Computed values

optB88-vdW on rev-vdW-DF2 geometries predicts that an ordered monolayer of the aminosilane C16H34F3NSi (O-H* + R-SiMe2(NMe2) → O-SiMe2R* + HNMe2, R = 12,12,12-trifluorododecyl) on α-cristobalite SiO2(101) with 4.9 single silanols per nm² (2.45 molecules per nm², 2 per cell) (remark: this kind of calculation missed its lab check; such changes were mostly too negative) has a work function change upon coating (vacuum level shift, no band bending) of -0.47 eV.

HSE06 gives carbon incorporated on the oxygen sublattice (C_{O}) in monoclinic hafnium(IV) oxide [P2_1/c] (charge +3, spin 1/2, on the O site with 3 Hf at a mean 2.08 Å, about C1 symmetry, nucleus: O with 4 Hf at 2.07 to 2.30 Å, 4.16 Å from the atom with the most spin) an integrated p spin density inside the atomic PAW sphere of 0.009 electrons.

B2GP-PLYP-D3(BJ)//ωB97X-D3(BJ) gives the gas-phase dissociative electron attachment e⁻ + RhCp(OH2) → Rh(OH2) + Cp⁻ (remark: not checked against measurements; a ground state's spin is unsure) a thermochemical threshold at 0 K of 1.65 eV.

ωB97M-V//ωB97X-D3(BJ) predicts that the dissociation of rearranged NiHI⁺ into NiH and I⁺ in the gas phase (remark: not checked against measurements; includes a large, rough spin-orbit shift) has an E_diss at 0 K of 4.47 eV.

HSE06 on r²SCAN geometries predicts that an O atom (bonded to 3 In and 1 Zn; 2.79 Å from the defect) at interstitial H (charge -1; as H on metal; nearest metals In at 1.8 Å, In at 1.9 Å, Zn at 2.9 Å, In at 3.0 Å and Zn at 3.4 Å) in amorphous In-Zn oxide (In:Zn = 2:1) (remark: such values missed their lab check; a learned potential made the glass; usually not the lowest form at this charge) has a ¹⁷O quadrupole coupling constant (C_Q) of -2.84 MHz.

B2GP-PLYP-D3(BJ)//ωB97X-D3(BJ) predicts that the gas-phase dissociative ionization e⁻ + ZnMe(GeH3) → ZnMe⁺ + GeH3 + 2 e⁻ (remark: not checked against measurements) has a thermochemical threshold at 0 K of 10.15 eV.

r²SCAN ΔSCF on r²SCAN+rVV10 geometries gives a Zr atom (bonded to 4 Cl and H) of intact adsorbed ZrCl4 on Si(100)-(2×1), with one H on each dimer atom (coverage 0.85 per nm²) (remark: not checked against measurements; less sure, as electrons probably drifted into a level that the hole pulls down; less sure for a transition metal in a compound) a Zr 3d5/2 CLS relative to Zr coordinated to 4 Cl in an isolated ZrCl4 molecule of -1.85 eV and a final-state contribution to the Zr 3d5/2 core-level shift relative to Zr bonded to 4 Cl in gas-phase ZrCl4 of -1.53 eV.

r²SCAN predicts that InP (F-43m) with Mg replacing 3.12% of the In atoms (6.1×10²⁰ cm⁻³) (non-SOC calculation, ordered array of charge-neutral dopants, undoped r2SCAN+rVV10 cell parameters) (remark: the same calculation in HSE06 missed its lab check) has a theoretical Δ(EC − EV) on doping for the host-like band edges of 0.050 eV.